Computed values

Crystal & Symmetry & System & Method & Remark & Result \\
\hline
rock-salt ZrC & Fm-3m & Ce substituting for Zr, 1 in 16 & LDA & doubtful: it includes the strain energy of another functional's geometry & substitution energy 2.8 eV \\
Ni$_{2}$AgIn$_{2}$ & No. 164 & - & GGA-PBEsol & - & density of states within about 0.2 eV of the Fermi energy 0.530 states/eV per atom; polycrystalline shear modulus in the Voigt-Reuss-Hill approximation 36.99 GPa; Young's modulus (Voigt–Reuss–Hill average) 100.2 GPa; C$_{11}$ 164.3 GPa; C$_{12}$ 107.2 GPa; C$_{13}$ 68.22 GPa \\
BSe & - & 2D sheet & GGA-PBEsol & - & electron affinity 2.8 eV \\
Ca2HfZrSb4 & P2/m & - & r²SCAN & - & lattice parameter a 7.310 Å; lattice parameter b 4.216 Å; c 7.698 Å \\